Computed values

Task: estimate the r²SCAN+rVV10 result for the reaction H2S(g) → SH* + H* (dissociative adsorption; SH goes to the In atom and H to the P atom) at two bonded surface atoms (bare In and bare P) on clean InP(111)A-2×2 (1.80 nm² cell).
Answer: Bader charge of the reacting In atom at the transition state 0.96 e, Bader charge of the reacting P atom at the transition state -0.74 e, Bader charge of the reacting S atom at the transition state -0.34 e and Bader charge of the reacting H atom at the transition state 0.12 e